amorphous SiO$_2$ with a surface Si-CH$_3$ density of 4.1 nm⁻², O atom (in C5H2F6O2; bonded to H and C; donating an H bond to O) of reacted hexafluoroacetylacetone (enol) (turned into C6H5F6O2 (with CH3 from the slab, on Si)), surface coverage 0.69 nm⁻² | r2SCAN ΔSCF on r2SCAN+rVV10 geometries (remark: its lab check passed, but had no case like this; one small patch, and a learned potential made the glass; other products may be lower) | O 1s core-level binding energy (CLBE, from the surface's pre-adsorption vacuum level, aligned to one measured peak): 538.59 eV | O 1s CLS relative to the substrate component: 1.25 eV | O 1s initial-state shift vs. the substrate line: 1.03 eV | O 1s core-level shift from the substrate line (final-state part only): 0.22 eV
aqueous-phase Si-H cleavage reaction between HF and the Si(GeH$_3$)(SiH$_3$)(OH)-H cluster representing SiGe, associative attack at 1 molar etchant, with 3 more water molecules included explicitly | r2SCAN-D4/SMD//B3LYP-D4 (remark: this method missed its lab check) | effective activation Gibbs energy at 25 °C (maximum rise above the lowest preceding minimum, reactants included): 53.1 kJ mol⁻¹ | common logarithm of the transition-state theory (TST) rate per bond per second in 1 molar etchant at 25 °C: 3.5
adsorbate-free α-Al$_2$O$_3$(0001), band of the rock of CH3 bonded to Si (mixed with the antisymmetric Si-C stretch of CH3 bonded to Si; the 3rd highest in wavenumber of 3 such; 2 modes per cell) at the reacting site after the step SiMe3(NMe2) → SiMe3* + NMe2*, lateral cell size 1.4 nm² | rev-vdW-DF2 (remark: not checked against measurements; the product may have lower forms) | IR band intensity per simulation cell (electric field along the surface normal): 20 km/mol
baddeleyite (zirconium oxide), $\mathrm{Os_{Zr}}$ center, total magnetization (μB): 1 for q = +3, 2 for q = +2 | DD-r2SCAN (remark: the host also self-traps holes; such values missed their lab check) | vertical absorption energy for exciting a valence band electron to the defect at charge +3: 1.80 eV
tungstic oxide [P2$_1$/c], $\mathrm{Y_{W}}$ center | r2SCAN (remark: this charge state isn't settled) | yttrium Bader net charge at a total defect charge of -1: 2.32 e | yttrium Bader net charge at a total defect charge of -3: 2.29 e
a-HfO$_2$ (6.7 OH/nm²), Xe atom (no bond to the surface) of reacted XeF2 (split into Xe (with no bond to the surface) and 2 × F (on Hf)), surface coverage 0.84 nm⁻² | r2SCAN on r2SCAN+rVV10 geometries (remark: one small patch, and a learned potential made the glass; other products may be lower) | ground-state partial charge on Xe from Bader analysis: 0.01 e | Bader charge of Xe with the core hole (hole charge included): 0.96 e | Bader electrons gained by the adsorbate upon core-hole creation (overestimates the charge transfer): 0.08
elemental tantalum [Im-3m] | rev-vdW-DF2 | E$_{coh}$: 8.26 eV/atom [expt.: cohesive energy 185 kcal/mol (heat of atomization)]
the reaction Mo(C6H6)2* → Mo(cyclo[CCHCHCHCHCH])(C6H6)* + H* on Mo(110) precovered with 4.6 O per nm², 1.75 nm² cell | rev-vdW-DF2 (remark: this method missed its lab check on clean surfaces' barriers; any barrier to entering the layer is left out) | saddle-point energy with respect to the gaseous reactant: -1.15 eV